First-principles data

- GaAlNBi (Pmn2$_1$, no. 31), +1.2% biaxial strain in the (010) plane: LDA average DOS within approximately ±0.2 eV of the Fermi level 0.307 states/eV per atom
- cobalt mononitride (CoN) (P$\bar{6}$m2, no. 187): HSE06 average DOS within approximately ±0.2 eV of the Fermi level 0.299 states/eV per atom, ⟨v$_F$⟩ 6.577 10⁵ m/s